Computed values

| compound | symmetry | functional | result |
|---|---|---|---|
| Ti2Ni5Cu | I4/mmm | r²SCAN | imaginary part of the interband dielectric function at 3 eV 23; imaginary part of the interband dielectric function at 5 eV 7.7 |
| Y<sub>2</sub>Cu<sub>2</sub>Al<sub>3</sub> | C2/m | r²SCAN | imaginary part of the interband dielectric function at 0.5 eV 51; imaginary part of the interband dielectric function at 0.75 eV 48; imaginary part of the interband dielectric function at 1 eV 40; imaginary part of the interband dielectric function at 1.25 eV 38; imaginary part of the interband dielectric function at 1.5 eV 26; imaginary part of the interband dielectric function at 2 eV 20 |
| SrPtCu<sub>2</sub> | Pmmn | r²SCAN | imaginary part of the interband dielectric function at 0.5 eV 47; imaginary part of the interband dielectric function at 0.75 eV 37; imaginary part of the interband dielectric function at 1 eV 33; imaginary part of the interband dielectric function at 1.25 eV 18; imaginary part of the interband dielectric function at 1.5 eV 17; imaginary part of the interband dielectric function at 2 eV 13 |
| SrLaAu2Ge2 | Imm2 | r²SCAN | imaginary part of the interband dielectric function at 0.5 eV 35; imaginary part of the interband dielectric function at 0.75 eV 28; imaginary part of the interband dielectric function at 1 eV 18; imaginary part of the interband dielectric function at 1.25 eV 25; imaginary part of the interband dielectric function at 1.5 eV 26; imaginary part of the interband dielectric function at 2 eV 11 |
| La<sub>2</sub>MgAg<sub>4</sub>Sn<sub>3</sub> | P-4m2 | r²SCAN | imaginary part of the interband dielectric function at 0.5 eV 53; imaginary part of the interband dielectric function at 0.75 eV 41; imaginary part of the interband dielectric function at 1 eV 25; imaginary part of the interband dielectric function at 1.25 eV 19; imaginary part of the interband dielectric function at 1.5 eV 18; imaginary part of the interband dielectric function at 2 eV 18 |
| Pd<sub>5</sub>AgAs<sub>2</sub> | Immm | r²SCAN | imaginary part of the interband dielectric function at 0.5 eV 86; imaginary part of the interband dielectric function at 0.75 eV 70; imaginary part of the interband dielectric function at 1 eV 35; imaginary part of the interband dielectric function at 1.25 eV 25; imaginary part of the interband dielectric function at 1.5 eV 24; imaginary part of the interband dielectric function at 2 eV 15 |
| Ni<sub>3</sub>AlSi | C2/m | r²SCAN | imaginary part of the interband dielectric function at 0.5 eV 59; imaginary part of the interband dielectric function at 0.75 eV 36; imaginary part of the interband dielectric function at 1 eV 26; imaginary part of the interband dielectric function at 1.25 eV 21; imaginary part of the interband dielectric function at 1.5 eV 19; imaginary part of the interband dielectric function at 2 eV 13 |
| PaSc2Fe2 | Immm | r²SCAN | imaginary part of the interband dielectric function at 0.5 eV 51; imaginary part of the interband dielectric function at 0.75 eV 38; imaginary part of the interband dielectric function at 1 eV 31; imaginary part of the interband dielectric function at 1.25 eV 35; imaginary part of the interband dielectric function at 1.5 eV 39; imaginary part of the interband dielectric function at 2 eV 33 |
| Sc<sub>3</sub>AuAl<sub>3</sub>Si<sub>2</sub> | P-62m | r²SCAN | imaginary part of the interband dielectric function at 3 eV 14; imaginary part of the interband dielectric function at 5 eV 8.9 |
| BaAu<sub>2</sub>In<sub>2</sub> | Pnma | r²SCAN | imaginary part of the interband dielectric function at 3 eV 8.8; imaginary part of the interband dielectric function at 5 eV 5.1 |
| SrFe<sub>2</sub>C<sub>2</sub> | I4/mmm | r²SCAN | imaginary part of the interband dielectric function at 3 eV 6.5; imaginary part of the interband dielectric function at 5 eV 8.2 |
| Ag4GaSn | Imma | r²SCAN | imaginary part of the interband dielectric function at 3 eV 11; imaginary part of the interband dielectric function at 5 eV 3.6 |